When Mo3 Re1 S4 Te4 in Pm is calculated with LDA, the calculated energy band gap is 0.00 eV. When TaCrMoC3 in P3m1 (+1% biaxial strain in the (0001) plane) is calculated with r2SCAN, the total magnetic moment per atom is 0.34 μB/atom. We ran PBE on Ni2In-type MnNiGe (-1.5% uniaxial strain along [1-100]) and found that its V/N is 12.6 Å³/atom. When CrSi2-type TaGe<sub>2</sub> (+1.5% uniaxial strain along [0001]) is calculated with optB88-vdW (remark: doubtful), the E(ε) − E(0) is 3.787 meV per atom. When MgZn<sub>2</sub>S<sub>3</sub> in P3m1, #156 is calculated with PBEsol, the V/N is 20.3 Å³/atom. We ran PBEsol on ZrTi2N3 in P-3m1 (-1.5% biaxial strain in the (10-10) plane) and found that its near-Fermi-level density of states (DOS, window half-width ≈ 0.2 eV) is 0.350 states/eV per atom, its E(ε) − E(0) is 8.572 meV per atom and its ⟨σ<sub>∥</sub>⟩ (tension positive) is -8.965 GPa. We ran PBEsol on AgLiO in P4/mmm, #123 (at 2.5 GPa) and found that its a-axis lattice constant is 2.878 Å, its unit-cell parameter c is 4.116 Å, its crystallographic density D<sub>x</sub> is 6.373 g/cm^3 and its average nearest-neighbor distance is 2.043 Å. We ran r2SCAN on hcp Cd (remark: without LO-TO splitting) and found that its highest optical phonon frequency at Γ is 87 cm-1. When ZnSiN<sub>2</sub> in R3m, #160 is calculated with PBE+D3, the harmonic mean of the directional hole effective masses is 0.591 m_e. We ran PBE on Hf<sub>2</sub>ZrV in Imm2, #44 (+1% biaxial strain in the (001) plane) and found that its near-Fermi-level density of states (DOS, window half-width ≈ 0.2 eV) is 1.433 states/eV per atom, its average v<sub>F</sub> is 2.369 10⁵ m/s, its spin polarisation in the vicinity of the Fermi level is -32.00 %, its largest local spin magnetic moment μ<sub>spin</sub> is 1.645 Bohr magnetons, its E(ε) − E(0) is 0.935 meV per atom and its ⟨σ<sub>∥</sub>⟩ (tension positive) is 0.429 GPa. We ran LDA on ilmenite NaSbO<sub>3</sub> in R-3, #148 (+1% biaxial strain in the (0001) plane, other dimensions held) and found that its calculated energy band gap is 2.46 eV. Experiment gives unstrained NaSbO3 (ilmenite, R-3) a band gap of 3.6 eV. When InAlP2 in P3m1 (+3% uniaxial strain along [1-100]) is calculated with SevenNet-l3i5 (machine-learned potential), the E(ε) − E(0) is 6.322 meV per atom and the tension-positive uniaxial stress is 2.950 GPa.